Computed values

* the reaction SiCl3N(C(CH3)(NCH3))(CH3)* → SiCl2N(C(CH3)(NCH3))(CH3)* + Cl* on Co/Si-terminated CoSi2(110): harmonic transition-state theory on r2SCAN+rVV10//rev-vdW-DF2 (remark: the same calculation in rev-vdW-DF2 missed its lab check on barriers; the saddle is mainly another motion than the bond's breaking) log10 of the backward rate constant in s⁻¹ (300 °C, per site at unit coverages) -5.8, log10 of the reaction probability per collision from the gas (300 °C) -3.2
* Al diffusion along the [1-100] symmetric tilt boundary with a (11-22) boundary plane in hcp Ru: r2SCAN (remark: this method missed its lab check) segregation energy from its most stable site in bulk Ru (negative if bound) -0.31 eV
* bare Pt(111) slab, Cl atom (bonded to 3 Pt of the surface; one of 2 alike) of the adsorbed product of the step SiH2Cl* → SiH2* + Cl* (earlier: SiH2Cl2 dissociates at its bond to Cl), coverage 0.94 per nm²: RPBE ΔSCF on r2SCAN+rVV10 geometries (remark: not checked against measurements; the program warned about the relaxation's electronic state; the product may have lower forms) core-level Cl 2p3/2 binding-energy shift (relative to Cl bonded to Si in gaseous SiH2Cl2, after adding the adsorbate-free surface's work function) -2.51 eV
* Ir(acac)(CO)2(a) → Ir(CH3C(O)CC(CH3)O)(CO)2(a) + H(a) over Ir(111) with 11.2 nm⁻² of preadsorbed Al, 1.61 nm² cell, acac: acetylacetonate: rev-vdW-DF2 (remark: this method missed its lab check on clean surfaces' barriers; the barrier may be far too high, as the path may not begin at the reactant's lowest pose; the surface itself rearranges; the search may have missed a lower arrangement of the layer; the barrier may be too low, as DFT didn't follow the whole path; it binds differently on the clean surface) energy of the transition state less that on the clean surface, both relative to the gas -0.67 eV
* a-SiO2 terminated by OSi(CH3)3 (2.1 nm⁻²) and OH (2.1 nm⁻²), C atom (in C3H6O2; bonded to 2 O and C, and to C of the surface) of reacted EtCOOH (turned into C4H9O2 (with CH3 from the slab, on Si)), coverage 0.69 per nm²: HSE06 ΔSCF on r2SCAN+rVV10 geometries (remark: not checked against measurements; one small patch, and a learned potential made the glass; the surface is metastable, as it has a lower form; other products may be lower) core-level C 1s binding-energy shift (relative to C bonded to 2 O and C in gaseous EtCOOH) -2.47 eV
* B1-phase GaN with Be occupying 12.5% and Si occupying 12.5% of cation sites, stress-free, one quasi-random Ga36Be6Si6N48 cell: HSE06 on r2SCAN+rVV10 geometries (remark: this method missed its lab check) calculated band gap (counting any defect levels) 2.57 eV
* monolayer SiSe (SnS type), uniform polarization reversal at fixed lattice, s is the path length over all atoms: r2SCAN+rVV10 (remark: not checked against measurements; the gap closes away from the polar form, so it's sensitive to the k-mesh; the gap closes, so it's sensitive to the k-mesh) energy relative to the start at s = 0.4 Å 352.4 meV per 4-atom cell, energy relative to the start at s = 0.8 Å 732.4 meV per 4-atom cell, energy relative to the start at s = 1.26 Å 453.9 meV per 4-atom cell, energy relative to the start at s = 1.61 Å 352.3 meV per 4-atom cell, energy relative to the start at s = 2 Å 326.1 meV per 4-atom cell
* gaseous FeOBr, name: bromooxoiron: binary-encounter-Bethe (BEB) theory on G0W0 levels//ωB97X-D3(BJ) (remark: not checked against measurements) total electron-impact ionization cross section at 12 eV 0.274 Å², total electron-impact ionization cross section at 15 eV 1.52 Å², total electron-impact ionization cross section at 20 eV 3.46 Å², total electron-impact ionization cross section at 30 eV 6.04 Å², total electron-impact ionization cross section at 50 eV 8.25 Å², total electron-impact ionization cross section at 70 eV 8.83 Å²
* bcc-Mo Σ11[1-10](113) STGB with Zn impurities, substituting for Mo, 3.04 solute atoms per nm²: r2SCAN shortest Zn-Mo distance 2.52 Å, Bader charge of the Zn solute -0.42 e, expansion normal to the boundary, relative to the clean one -0.11 Å
* wurtzite AlN in P63mc, B on Al's site next to interstitial H, net spin 1 μB at charge 0 and 0 μB at charge -1, in a metastable form at charge 0: DD-r2SCAN (remark: one charge is never the lowest (negative U)) mass-weighted displacement ΔQ between the charge states (0/-1) 1.20 amu^½ Å, largest displacement of an atom between the charge states (0/-1) 0.13 Å
* zinc-blende aluminum antimonide, Cu on the Al site (CuAl): r2SCAN+rVV10 with HSE06 band edges (remark: a further charge may be stable; this method missed its lab check) lowest stable charge -2 e
* aqueous conversion of [Ce(C2H4NO2)3(H2O)3] (tricapped trigonal prismatic, doublet, ligand bound by 3 amine N and 3 carboxyl O) to [Ce(C2H4NO2)3(H2O)2] (dodecahedral, doublet, ligand bound by 3 amine N and 3 carboxyl O), balanced by liquid water; ligand, in any protonation state: glycinate: PBE0-D3(BJ)/SMD//B3LYP-D4 with no outer waters (remark: not checked against measurements) standard Gibbs energy change at 25 °C -8.5 kJ/mol
* amorphous In-Ga-Zn-O (In:Ga:Zn = 5:1:3), O atom (bonded to 2 In and 2 Zn; 3.18 Å from the defect) at an O vacancy (charge 0; the missing O was bonded to 1 In, 1 Ga and 1 Zn; nearest metals Ga at 1.4 Å, Zn at 1.6 Å, In at 2.1 Å, Zn at 3.3 Å and Zn at 3.4 Å): LAK on r2SCAN geometries (remark: such values missed their lab check; a learned potential made the glass) quadrupole coupling C_Q of ¹⁷O 2.92 MHz
* tetragonal (P42/nmc) ZrO2 with Nd on 6.25% of the cation sites and compensating vacancies on 1.56% of the O sites, clamped to the polar phase's (001) plane at 0% biaxial strain, in its own lowest orientation, one quasi-random Zr30Nd2O63 cell: r2SCAN+rVV10 (remark: this method missed its lab check) energy relative to the polar Pca21 film 8.2 meV per formula unit
* Co interstitial in a-GeSe, charge +2, Fermi level at mid-gap, mean over cells' lowest sites: r2SCAN+rVV10 on r2SCAN geometries (remark: not checked against measurements; a learned potential made the glass) solution energy (against bulk Co) 0.30 eV, solution energy (against a free Co atom) -4.59 eV
* adsorbate-free Nb(110) surface, ordered monolayer of the carboxylic acid C9H18O2 (R-COOH → RCOO* + ½ H2, R = octyl), 5.21 molecules per nm², 2 per cell: rev-vdW-DF2 (remark: not checked against measurements; a carboxylate has bent over, and binds through its carbon too) reaction energy per molecule (from the uncoated surface and the gas, negative if favourable) -3.58 eV, reaction energy per area (from the uncoated surface and the gas, negative if favourable) -18.7 eV/nm²
* A-type lanthana, Hf–vacancy complex (HfLa–VO), charge -3, spin 1, on the O site with 4 La at a mean 2.39 Å, about Cs symmetry, nucleus: Hf with 3 O at 2.04 Å, part of the defect, 3.44 Å from the atom with the most spin: PBEsol on HSE06 geometries (remark: hardly checked against measurements for such a metal; the ground state is unsure; the isotropic part lacks core polarization) isotropic ¹⁷⁷Hf hyperfine coupling a -43.7 MHz, axial ¹⁷⁷Hf hyperfine coupling b (A∥ = a + 2b) -2.46 MHz
* reaction RhCp(CO)2(g) + 25/2 O3(g) → Rh(s) + 5 CO2(g) + 2 CO(g) + 25/2 O2(g) + 5/2 H2O(g): RPBE//rev-vdW-DF2 (remark: this method missed its lab check, putting depositions too far uphill) electronic reaction energy -43.07 eV, reaction free energy with each gas at 1 bar (200 °C) -48.70 eV, reaction free energy with each gas at 1 bar (300 °C) -49.90 eV, reaction free energy with each gas at 1 bar (400 °C) -51.08 eV
* reaction Cu(CH3CH(CH2)CH3)* + H* → Cu* + CH3CH(CH3)CH3* on Al/Cu-terminated θ-CuAl2(101): optB88-vdW//rev-vdW-DF2 (remark: the same calculation in rev-vdW-DF2 missed its lab check; a bond is so stretched that an adsorbate may be little more than its pieces; the barrier may be far too high, as the path may not begin at the reactant's lowest pose; the path may not begin at the reactant's pose) activation barrier from the separately adsorbed reactants 1.00 eV
* NH2/NH-terminated β-Si3N4(0001) (6.0 and 6.0 nm⁻², respectively), reaction N-H* + N-Ti(NMe2)3* → (N)2Ti(NMe2)2* + HNMe2 (later ligand exchange; following N-H* + Ti(NMe2)4 → N-Ti(NMe2)3* + HNMe2; the grafted Ti is bonded to one NH of the surface), 1.50 nm² cell: RPBE//r2SCAN+rVV10 (remark: r2SCAN+rVV10 missed its lab check on barriers; may be largely strain) activation barrier 1.53 eV, reverse barrier (from the adsorbed products) 1.47 eV
* a-InGaO (In:Ga = 2:1), In atom (bonded to 6 O; 3.99 Å from the defect) at interstitial H (charge -1; as H on metal; nearest metals In at 1.8 Å, In at 1.9 Å, In at 2.9 Å, In at 3.0 Å and Ga at 3.7 Å): LAK on r2SCAN geometries (remark: such values missed their lab check, which had only other elements; a learned potential made the glass; usually not the lowest form at this charge) quadrupole coupling C_Q of ¹¹⁵In -231 MHz
* boron-doped amorphous silica (4 B per 15 Si, Si30B8O72 supercell), reaction B-O + H2 → B-H + H-O of one molecule with one B-O bond, at one 1.36 Å bond picked as typical, with the attacked B bonded to 3 O, and the leaving O to 1 B and 1 Si at an angle of 125° to the bond: transition-state theory on r2SCAN+rVV10 (remark: not checked against measurements; the glass is a bond-switching model; the attacked bond doesn't fully break; no tunnelling or back reaction) log10 of the prefactor in s⁻¹ (including the zero-point term, 900 °C) 8.6
* platinum cobalt oxide in R-3m, rhombohedral, mode I cleavage on (0001), delafossite structure, cut between atomic planes 2.00 Å apart, with O outermost on one side and Pt on the other: r2SCAN (remark: r2SCAN probably overstates the clean faces' magnetism) traction (at a rigid opening of 1.05 Å) 21.6 GPa, traction (at a rigid opening of 1.4 Å) 11.7 GPa, traction (at a rigid opening of 1.9 Å) 4.63 GPa, traction (at a rigid opening of 2.6 Å) 1.64 GPa, traction (at a rigid opening of 3.6 Å) 0.36 GPa
* reaction Hf(N(CH3)2)2CpN* → Hf(N(CH3)2)CpN* + N(CH3)2* on Hf/N-terminated HfN(100): rev-vdW-DF2 (remark: this method puts whole depositions too far uphill) reaction energy (each species adsorbed separately) -0.21 eV